Calculated properties

crystal; space group; case; functional; remark; result
orthorhombic La2CuO4; -; sheared by +0.75% between the [001] and [100] axes; r²SCAN; -; "electronic density of states near the Fermi level (within about 0.4 eV) 0.142 states/eV per atom; total energy per atom referenced to zero strain 0.229 meV atom⁻¹; τ_shear 0.716 GPa"
Pt5Se8Te2; P3m1, no. 156; -; HSE; -; electronic density of states near the Fermi level (within about 0.4 eV) 0.201 states/eV per atom
intermetallic Fe4CoNi15; P4/mmm, no. 123; uniaxial strain ε = -3% along [110]; HISS; -; "electronic density of states near the Fermi level (within about 0.4 eV) 0.199 states/eV per atom; spin polarisation in the vicinity of the Fermi level -3.06 %; maximum atom-resolved spin moment 3.583 Bohr magnetons"
intermetallic Ag12In3Bi; Im-3m, no. 229; uniaxial strain ε = -2.4% along [001]; BLYP; doubtful: the k-mesh, or the interpolation on it, may be too coarse; electronic density of states near the Fermi level (within about 0.4 eV) 0.308 states/eV per atom
Ca2AgSbS4; Imma, no. 74; Imma atomic arrangement with 62% mixed pairs; GGA-PBEsol; -; "electronic density of states near the Fermi level (within about 0.4 eV) 0.302 states/eV per atom; energy relative to the P2/m ordering -16.25 meV atom⁻¹"
TaVPt2Se8; P-1; -; r²SCAN; -; "electronic density of states near the Fermi level (within about 0.4 eV) 0.348 states/eV per atom; spin polarisation in the vicinity of the Fermi level 53.99 %; maximum atom-resolved spin moment 1.790 Bohr magnetons"
WTi3Se8 (tungsten titanium selenide); P-6m2, no. 187; -; r2SCAN+D3(BJ); -; electronic density of states near the Fermi level (within about 0.4 eV) 0.334 states/eV per atom
Ca3La6BC2Pb3; C2/m, no. 12; -; MS1; -; electronic density of states near the Fermi level (within about 0.4 eV) 0.443 states/eV per atom
intermetallic CaTaNbCo3; I4/mmm, no. 139; -; r²SCAN; -; "electronic density of states near the Fermi level (within about 0.4 eV) 0.532 states/eV per atom; spin polarisation in the vicinity of the Fermi level 30.46 %; maximum atom-resolved spin moment 1.486 Bohr magnetons"
FeAs3O7; C222_1, no. 20; -; LDA+U; not the ground state; "electronic density of states near the Fermi level (within about 0.4 eV) 0.244 states/eV per atom; spin polarisation in the vicinity of the Fermi level 7.69 %; maximum atom-resolved spin moment 3.702 Bohr magnetons"
intermetallic VAg5; P2/m, no. 10; P = 1.5 GPa; r²SCAN; -; "electronic density of states near the Fermi level (within about 0.4 eV) 0.457 states/eV per atom; maximum atom-resolved spin moment 2.749 Bohr magnetons"
intermetallic LaBi2; Cmce, no. 64; -; GGA-PBEsol; -; "electronic density of states near the Fermi level (within about 0.4 eV) 0.499 states/eV per atom; relative energy E_rel (reference: Cmcm structure) 28.24 meV atom⁻¹"
TiPdGe (titanium palladium germanide); Pnma, no. 62; P = 20 GPa; SCAN; -; electronic density of states near the Fermi level (within about 0.4 eV) 0.343 states/eV per atom
intermetallic Ti5CrMn6; Immm, no. 71; -; GGA-PBEsol; -; electronic density of states near the Fermi level (within about 0.4 eV) 0.933 states/eV per atom
ZrNiSi (zirconium nickel silicide); Pnma, no. 62; -; GGA-PBEsol; doubtful: the average over energy may be far from the value at the Fermi level itself, and can even change the other way; electronic density of states near the Fermi level (within about 0.4 eV) 0.481 states/eV per atom
intermetallic Mo3Co4Ni5; P4/mmm, no. 123; -2.25% uniaxial deformation along [110], cell otherwise fixed; r²SCAN; -; "electronic density of states near the Fermi level (within about 0.4 eV) 1.222 states/eV per atom; total energy per atom referenced to zero strain 8.174 meV atom⁻¹; longitudinal stress in uniaxial tension (+) or compression (−) -10.38 GPa"
Pd3Ni3Ag2AuSn6; R3, no. 146; biaxial ε∥ = -2%, (10-10) plane; r²SCAN; -; "electronic density of states near the Fermi level (within about 0.4 eV) 0.332 states/eV per atom; total energy per atom referenced to zero strain 8.632 meV atom⁻¹; average in-plane stress (σxx + σyy)/2 (tensile > 0) -4.179 GPa"
Ba3Ta2CrO9; P-3m1; +1% uniaxial strain along [0001]; r2SCAN+rVV10; -; "electronic density of states near the Fermi level (within about 0.4 eV) 0.138 states/eV per atom; spin polarisation in the vicinity of the Fermi level -68.38 %; maximum atom-resolved spin moment 2.310 Bohr magnetons; total energy per atom referenced to zero strain 1.096 meV atom⁻¹; longitudinal stress in uniaxial tension (+) or compression (−) 2.640 GPa"
Co6NiTa2Si2; P3m1; -; SCAN; -; electronic density of states near the Fermi level (within about 0.4 eV) 0.806 states/eV per atom
AlNbCN; P4/mmm, no. 123; -; r²SCAN; -; electronic density of states near the Fermi level (within about 0.4 eV) 0.244 states/eV per atom
Hf2CN; Pmm2, no. 25; -; HSE; -; electronic density of states near the Fermi level (within about 0.4 eV) 0.165 states/eV per atom
Ta5VCo10; Immm; -; GGA-PBEsol; -; "electronic density of states near the Fermi level (within about 0.4 eV) 0.969 states/eV per atom; spin polarisation in the vicinity of the Fermi level 3.05 %; maximum atom-resolved spin moment 0.300 Bohr magnetons"
Pt3ZnSb2 (platinum zinc antimonide); Cmcm, no. 63; using the Pt3BiSb2 cell parameters; r2SCAN+rVV10+SOC; -; electronic density of states near the Fermi level (within about 0.4 eV) 0.406 states/eV per atom
Sr4Sc2C (strontium scandium carbide); I4_1/amd, no. 141; P = 3 GPa; r²SCAN; -; electronic density of states near the Fermi level (within about 0.4 eV) 1.752 states/eV per atom